{"formula": "amorphous InGaZnO4 of low density (5.53 g/cm³)", "case": "O atom (bonded to 3 In and 1 Zn; 3.32 Å from the defect) at interstitial H (charge -1; as H on metal; nearest metals In at 1.7 Å, Zn at 2.7 Å, In at 2.7 Å, Zn at 3.9 Å and Ga at 3.9 Å)", "xc": "LAK on r2SCAN geometries", "remark": "such values missed their lab check; a learned potential made the glass; usually not the lowest form at this charge; includes a lasting rearrangement of the glass", "¹⁷O quadrupolar coupling constant C_Q [MHz]": 1.59}